With DFT-HSE06, we obtain for trigonal Ca₂(O₂)F₂ (P-3m1, #164) a computed band gap of 5.56 eV.
With the Wannier-Mott model (on r2SCAN's masses and permittivity), we obtain for cubic ordered Hg₀.₇₅Zn₀.₂₅S (P-43m, #215) (remark: by the Wannier-Mott model) a binding energy of the lowest singlet exciton on G0W0's levels of 0.0072 eV.
With GW (G0W0 from r2SCAN), we obtain for orthorhombic thallium(III) sulfide (Cmc2₁, #36) a computed band gap of 1.51 eV.
Calculations on hexagonal InAlO₃ (P6₃/mmc, #194) with DFT-HSE06 yield a computed band gap of 4.06 eV.
Calculations on Mg2VO3 (P-3m1) with G0W0 from HSE06 yield a least direct gap within one spin by G0W0 from HSE06 of 4.11 eV, a splitting of the conduction edge between the spins by G0W0 from HSE06 of 0.00 eV, a band gap by G0W0 from HSE06 of 3.85 eV and a splitting of the valence edge between the spins by G0W0 from HSE06 of 0.00 eV.
Calculations on a (100)-oriented surface of orthorhombic ordered Ga₀.₇₅Al₀.₂₅N (Pmn2₁, #31) with DFT-r2SCAN yield a surface energy of 2.10 J/m².
With r2SCAN+rVV10, we obtain for a (101)-oriented surface of orthorhombic magnesium chloride diammoniate (Imma, #74) (remark: perhaps lowered by a distortion) a surface energy of 0.27 J/m².
With r2SCAN+U, we obtain for tetragonal Mg₃NiO₄ (I4/mmm, #139) a bulk modulus of 175 GPa.
With DFT-r2SCAN, we obtain for monoclinic Ru₂O₅ (C2/c, #15) a bulk modulus of 170 GPa.
Calculations on orthorhombic Ti₂NbC₃ (Immm, #71) with PBEsol+DMFT at 600 K with a fixed double counting, paramagnetic yield a paramagnet's gap by DMFT of 0.0 eV, a mass enhancement by DMFT of 1.07, an electronic heat capacity coefficient γ by DMFT, per formula unit of 4.4 mJ/(mol K²), a largest instantaneous local moment along one axis by DMFT of 1.64 μB and a paramagnet's largest lasting local moment along one axis by DMFT of 0.02 μB.
Calculations on monoclinic MnIr₅ (C2/m, #12) with DFT-r2SCAN yield a net magnetic moment of 0.00 μB per atom.
With DFT-r2SCAN, we obtain for the (102) surface of MgHgTe2 (I-42d) a surface energy of 0.26 J/m².